Calculated properties

| Formula | System | Method | Remark | Result |
|---|---|---|---|---|
| amorphous SiO<sub>2</sub> (low density) | reaction Si-O + H2 → Si-H + H-O of one molecule with one Si-O bond, one typical bond, r = 1.61 Å, θ(Si–O–Si) = 146°, nearest neighbors of attacked Si: 4 O, of leaving O: 2 Si | PBE0-D3(BJ) on r²SCAN+rVV10 geometries | the glass is a bond-switching model | calculated gap of the cell at Γ (before the molecule comes) 8.24 eV; calculated gap of the cell at Γ (with the molecule beside it, before it reacts) 8.29 eV |
| non-crystalline Zn<sub>2</sub>SiO<sub>4</sub> | reaction Zn-O + H2 → Zn-H + H-O of one molecule with one Zn-O bond, attack at Zn in 5-fold O coordination, breaking a typical 2.07 Å bond to O, which has 1 Si and 3 Zn nearest neighbors and bond angles of 96°, 117° and 121° with that bond | PBE0-D3(BJ) on r²SCAN+rVV10 geometries | a learned potential made the glass; reducing the cations instead may be far more favourable; a higher saddle may lie on the way | calculated gap of the cell at Γ (at the transition state) 4.49 eV |
| amorphous Nb2O5 | reaction Nb-O + HF → Nb-F + H-O of one molecule with one Nb-O bond, at one 1.9 Å bond picked as typical, with the attacked Nb bonded to 6 O, and the leaving O to 3 Nb at angles of 106° and 131° to the bond | PBE0-D3(BJ) on r²SCAN+rVV10 geometries | a learned potential made the glass; the attacked bond doesn't fully break | calculated gap of the cell at Γ (at the transition state) 4.90 eV; calculated gap of the cell at Γ (in the product) 4.91 eV |
| non-crystalline La<sub>2</sub>Si<sub>2</sub>O<sub>7</sub> | reaction Si-O + H2S → Si-SH + H-O of one molecule with one Si-O bond, at one 1.65 Å bond chosen for a low-energy saddle point, where the Si under attack has 4 O neighbours and the leaving O has 1 Si and 2 La, its other bonds lying at 96° and 108° to this one | PBE0-D3(BJ) on r²SCAN+rVV10 geometries | a learned potential made the glass; the molecule falls apart with no barrier; the attacked bond doesn't fully break | calculated gap of the cell at Γ (in the product) 5.91 eV |
| non-crystalline InGaZnO<sub>4</sub> | reaction Zn-O + HCl → Zn-Cl + H-O of one molecule with one Zn-O bond, at a single typical bond 1.98 Å long, where the attacked zinc has 4 Zn–O bonds and the leaving oxygen has 3 O–Zn and 1 O–In bonds, the reacting one at 86°, 109° and 114° to the others | PBE0-D3(BJ) on r²SCAN+rVV10 geometries | a learned potential made the glass; the molecule falls apart with no barrier; the attacked bond doesn't fully break | calculated gap of the cell at Γ (in the product) 3.19 eV |
| silicon-rich hydrogenated amorphous silicon nitride (SiN:H) with 13% H (modelled as Si52N56H16) | reaction Si-H + NH3 → Si-NH2 + H2 of one molecule with one Si-H bond, at one 1.48 Å bond picked as typical, with the attacked Si bonded to H at 1.48, N at 1.75, N at 1.77 and Si at 2.41 Å, and the leaving H to 1 Si | PBE0-D3(BJ) on r²SCAN+rVV10 geometries | the glass is a bond-switching model | calculated gap of the cell at Γ (before the molecule comes) 4.09 eV; calculated gap of the cell at Γ (with the molecule beside it, before it reacts) 3.98 eV; calculated gap of the cell at Γ (at the transition state) 4.01 eV; calculated gap of the cell at Γ (in the product) 4.11 eV |
| amorphous LaAlO3 | reaction Al-O + HCl → Al-Cl + H-O of one molecule with one Al-O bond, at one 1.73 Å bond picked as typical, with the attacked Al bonded to 4 O, and the leaving O to 2 Al and 2 La at angles of 84°, 118° and 131° to the bond | PBE0-D3(BJ) on r²SCAN+rVV10 geometries | a learned potential made the glass | calculated gap of the cell at Γ (before the molecule comes) 5.87 eV |
| amorphous GeS2 | reaction Ge-S + HBr → Ge-Br + H-S of one molecule with one Ge-S bond, at one 2.27 Å bond picked as typical, with the attacked Ge bonded to 4 S, and the leaving S to 2 Ge at an angle of 82° to the bond | PBE0-D3(BJ) on r²SCAN+rVV10 geometries | a learned potential made the glass | calculated gap of the cell at Γ (before the molecule comes) 3.00 eV; calculated gap of the cell at Γ (with the molecule beside it, before it reacts) 3.04 eV; calculated gap of the cell at Γ (at the transition state) 2.97 eV; calculated gap of the cell at Γ (in the product) 2.97 eV |
| non-crystalline Zr<sub>2</sub>Al<sub>2</sub>O<sub>7</sub> | reaction Zr-O + H2 → Zr-H + H-O of one molecule with one Zr-O bond, for one 2.12 Å bond chosen for a low-energy transition state, attacked Zr bonded to 6 O, leaving O bonded to 2 Al and 1 Zr at 108° and 130° to that bond | PBE0-D3(BJ) on r²SCAN+rVV10 geometries | a learned potential made the glass; the attacked bond doesn't fully break | calculated gap of the cell at Γ (at the transition state) 6.03 eV; calculated gap of the cell at Γ (in the product) 5.85 eV |
| non-crystalline TiSi<sub>2</sub>O<sub>6</sub> | reaction Si-O + NH3 → Si-NH2 + H-O of one molecule with one Si-O bond, reaction at Si in 4-fold O coordination, cleaving a representative 1.6 Å bond to O that is linked to 1 Si and 2 Ti at 100° and 151° to the cleaved bond | PBE0-D3(BJ) on r²SCAN+rVV10 geometries | a learned potential made the glass; the attacked bond doesn't fully break | calculated gap of the cell at Γ (at the transition state) 5.77 eV; calculated gap of the cell at Γ (in the product) 5.74 eV |
| amorphous CaMgSi2O6 | reaction Mg-O + HF → Mg-F + H-O of one molecule with one Mg-O bond, at one 1.97 Å bond picked as typical, with the attacked Mg bonded to 4 O, and the leaving O to 1 Si and 2 Mg at angles of 112° and 125° to the bond | PBE0-D3(BJ) on r²SCAN+rVV10 geometries | a learned potential made the glass | calculated gap of the cell at Γ (before the molecule comes) 6.39 eV |
| non-crystalline Ta<sub>2</sub>O<sub>5</sub> | reaction Ta-O + CH3OH → Ta-OCH3 + H-O of one molecule with one Ta-O bond, one typical bond, r = 1.84 Å, θ(Ta–O–Ta) = 145°, nearest neighbors of attacked Ta: 6 O, of leaving O: 2 Ta | PBE0-D3(BJ) on r²SCAN+rVV10 geometries | a learned potential made the glass; the attacked bond doesn't fully break | calculated gap of the cell at Γ (in the product) 5.34 eV |
| non-crystalline TiO<sub>2</sub> | reaction Ti-O + H2S → Ti-SH + H-O of one molecule with one Ti-O bond, one scissile bond of 1.88 Å selected for a low-lying transition state, with 6 O around the target Ti and 3 Ti around the leaving O, whose other bonds are at 94° and 131° to it | PBE0-D3(BJ) on r²SCAN+rVV10 geometries | a learned potential made the glass; the attacked bond doesn't fully break | calculated gap of the cell at Γ (in the product) 3.72 eV |
| borophosphosilicate glass with three B and two P to 14 Si (modelled as Si28B6P4O75) | reaction B-O + CH3OH → B-OCH3 + H-O of one molecule with one B-O bond, at one 1.38 Å bond picked for a low transition state, with the attacked B bonded to 3 O, and the leaving O to 1 B and 1 Si at an angle of 127° to the bond | r²SCAN+rVV10 | the glass is a bond-switching model | calculated gap of the cell at Γ (before the molecule comes) 5.71 eV; calculated gap of the cell at Γ (with the molecule beside it, before it reacts) 5.69 eV; calculated gap of the cell at Γ (at the transition state) 5.72 eV; calculated gap of the cell at Γ (in the product) 5.75 eV |
| amorphous Al3O3N | reaction Al-O + HBr → Al-Br + H-O of one molecule with one Al-O bond, at one 1.74 Å bond picked for a low transition state, with the attacked Al bonded to 2 O and 2 N, and the leaving O to 3 Al at angles of 90° and 124° to the bond | PBE0-D3(BJ) on r²SCAN+rVV10 geometries | a learned potential made the glass; the molecule falls apart with no barrier; the attacked bond doesn't fully break | calculated gap of the cell at Γ (in the product) 5.37 eV |
| amorphous As2Se3 | reaction Se-Se + HF → Se-F + H-Se of one molecule with one Se-Se bond, at one 2.35 Å bond picked for a low transition state, for a low product and as typical, with the attacked Se bonded to 1 Se and 1 As, and the leaving Se to 1 Se and 1 As at an angle of 101° to the bond | PBE0-D3(BJ) on r²SCAN+rVV10 geometries | a learned potential made the glass; the attacked bond doesn't fully break | calculated gap of the cell at Γ (in the product) 2.41 eV |
| non-crystalline In<sub>2</sub>O<sub>3</sub> | reaction In-O + H2 → In-H + H-O of one molecule with one In-O bond, single site chosen for a low-energy product: bond length 2.05 Å, In under attack bound to 5 O, departing O bound to 3 In with angles of 100° and 141° to that bond | r²SCAN+rVV10 | a learned potential made the glass | calculated gap of the cell at Γ (before the molecule comes) 1.03 eV; calculated gap of the cell at Γ (with the molecule beside it, before it reacts) 1.16 eV |
| non-crystalline Hf<sub>2</sub>Si<sub>2</sub>O<sub>5</sub>N<sub>2</sub> | reaction Hf-O + NH3 → Hf-NH2 + H-O of one molecule with one Hf-O bond, at one 1.89 Å bond picked as typical, with the attacked Hf bonded to 3 O and 2 N, and the leaving O to 1 Si and 1 Hf at an angle of 157° to the bond | r²SCAN+rVV10 | a learned potential made the glass | calculated gap of the cell at Γ (before the molecule comes) 3.23 eV; calculated gap of the cell at Γ (with the molecule beside it, before it reacts) 3.26 eV |
| non-crystalline WO<sub>3</sub> | reaction W-O + HBr → W-Br + H-O of one molecule with one W-O bond, at one 1.7 Å bond picked for a low transition state, with the attacked W bonded to 4 O, and the leaving O to 1 W | PBE0-D3(BJ) on r²SCAN+rVV10 geometries | a learned potential made the glass; its cells are open ones, with large voids | calculated gap of the cell at Γ (before the molecule comes) 4.42 eV |
| non-crystalline La<sub>2</sub>O<sub>3</sub> | reaction La-O + HBr → La-Br + H-O of one molecule with one La-O bond, for one 2.41 Å La–O linkage taken as typical, its attacked La having 6 bonds to O and its outgoing O bridging 4 La at 95°, 98° and 110° to the linkage | PBE0-D3(BJ) on r²SCAN+rVV10 geometries | a learned potential made the glass; the molecule falls apart with no barrier; the attacked bond doesn't fully break | calculated gap of the cell at Γ (in the product) 5.59 eV |
| amorphous sp²-bonded BN | reaction B-N + H2S → B-SH + H-N of one molecule with one B-N bond, at one 1.48 Å bond picked for a low transition state and for a low product, with the attacked B bonded to 3 N, and the leaving N to 3 B at angles of 102° and 143° to the bond | r²SCAN+rVV10 | the glass is a bond-switching model; the highest of 2 saddles | calculated gap of the cell at Γ (at the transition state) 2.71 eV |
| amorphous SiOₓ with x = 1.75 (modelled as Si40O70) | reaction Si-O + H2 → Si-H + H-O of one molecule with one Si-O bond, at one 1.61 Å bond picked as typical, with the attacked Si bonded to 4 O, and the leaving O to 2 Si at an angle of 123° to the bond | PBE0-D3(BJ) on r²SCAN+rVV10 geometries | the glass is a bond-switching model | calculated gap of the cell at Γ (before the molecule comes) 6.37 eV; calculated gap of the cell at Γ (with the molecule beside it, before it reacts) 6.37 eV; calculated gap of the cell at Γ (in the product) 6.43 eV |
| porous carbon-doped oxide (SiCOH) with a methyl-to-silicon ratio of 2:3 (Si<sub>27</sub>C<sub>18</sub>O<sub>45</sub>H<sub>54</sub> supercell) | reaction Si-CH3 + CH3OH → Si-OCH3 + CH4 of one molecule with one Si-CH3 bond, one bond selected for low E<sub>TS</sub>, r = 1.84 Å, θ(Si–C–X) = 110°/111°/111°, nearest neighbors of attacked Si: 3 O and 1 C, of leaving C: 3 H and 1 Si | PBE0-D3(BJ) on r²SCAN+rVV10 geometries | the glass is a bond-switching model | calculated gap of the cell at Γ (before the molecule comes) 7.70 eV; calculated gap of the cell at Γ (with the molecule beside it, before it reacts) 6.78 eV; calculated gap of the cell at Γ (at the transition state) 6.66 eV; calculated gap of the cell at Γ (in the product) 7.53 eV |
| non-crystalline Ga<sub>2</sub>O<sub>3</sub> | reaction Ga-O + HBr → Ga-Br + H-O of one molecule with one Ga-O bond, one scissile bond of 1.96 Å selected for a low-lying transition state, with 5 O around the target Ga and 3 Ga around the leaving O, whose other bonds are at 95° and 106° to it | PBE0-D3(BJ) on r²SCAN+rVV10 geometries | a learned potential made the glass; the molecule falls apart with no barrier | calculated gap of the cell at Γ (in the product) 4.01 eV |
| non-crystalline HfAl<sub>2</sub>O<sub>5</sub> | reaction Hf-O + HCl → Hf-Cl + H-O of one molecule with one Hf-O bond, one typical reaction site, bond length 2.07 Å, first shell of the attacked Hf: 7 O, of the leaving O: 1 Al and 2 Hf at 109° and 114° to the bond | PBE0-D3(BJ) on r²SCAN+rVV10 geometries | a learned potential made the glass; the molecule falls apart with no barrier; the attacked bond doesn't fully break | calculated gap of the cell at Γ (in the product) 6.00 eV |
| non-crystalline GeSe<sub>2</sub> | reaction Se-Se + CH3OH → Se-OCH3 + H-Se of one molecule with one Se-Se bond, at one 2.38 Å bond picked for a low transition state, with the attacked Se bonded to 1 Ge and 1 Se, and the leaving Se to 1 Ge and 1 Se at an angle of 96° to the bond | PBE0-D3(BJ) on r²SCAN+rVV10 geometries | a learned potential made the glass | calculated gap of the cell at Γ (before the molecule comes) 2.58 eV; calculated gap of the cell at Γ (with the molecule beside it, before it reacts) 2.58 eV; calculated gap of the cell at Γ (in the product) 2.54 eV |
| hydrogenated amorphous silicon, with 10% H (modelled as H12Si108) | reaction Si-Si + CH3OH → Si-OCH3 + H-Si of one molecule with one Si-Si bond, at one 2.47 Å bond picked for a low transition state, with the attacked Si bonded to 4 Si, and the leaving Si to 4 Si at angles of 102°, 104° and 135° to the bond | PBE0-D3(BJ) on r²SCAN+rVV10 geometries | a learned potential made the glass | calculated gap of the cell at Γ (before the molecule comes) 2.23 eV; calculated gap of the cell at Γ (with the molecule beside it, before it reacts) 2.12 eV; calculated gap of the cell at Γ (in the product) 2.25 eV |
| non-crystalline Ta<sub>3</sub>N<sub>5</sub> | reaction Ta-N + CH3OH → Ta-OCH3 + H-N of one molecule with one Ta-N bond, for one 2.04 Å Ta–N linkage taken as typical, its attacked Ta having 6 bonds to N and its outgoing N bridging 4 Ta at 99°, 112° and 127° to the linkage | PBE0-D3(BJ) on r²SCAN+rVV10 geometries | a learned potential made the glass | calculated gap of the cell at Γ (before the molecule comes) 2.97 eV |
| non-crystalline ZnSnO<sub>3</sub> | reaction Zn-O + H2O → Zn-OH + H-O of one molecule with one Zn-O bond, at one 1.98 Å bond picked for a low product, with the attacked Zn bonded to 5 O, and the leaving O to 2 Zn and 2 Sn at angles of 94°, 102° and 108° to the bond | PBE0-D3(BJ) on r²SCAN+rVV10 geometries | a learned potential made the glass; the attacked bond doesn't fully break | calculated gap of the cell at Γ (at the transition state) 3.11 eV; calculated gap of the cell at Γ (in the product) 3.26 eV |